DFT results

At the r2SCAN molecular dynamics level, one impact of a neutral 50 eV Ar atom on fluorinated (-111) surface of monoclinic HfO2, carrying 18.3 F per nm², after 4.6 exchanges per nm², each of an O for 2 F (incident along the normal, aimed at a point 0.1 Å from the highest Hf atom, on a line that passes 1.35 Å from F 1.2 Å above the top and 1.67 Å from F 1.0 Å above the top, slab at 0 K, at the moment of the greatest force on the projectile) (remark: one trajectory, not a mean) shows a force experienced by the projectile of 115.8 eV/Å, a projectile distance to the closest hafnium atom of 1.44 Å, a depth of the impinging particle referenced to the topmost atom of the host (positive downwards) of -1.37 Å and a projectile kinetic energy Ek of 1.83 eV.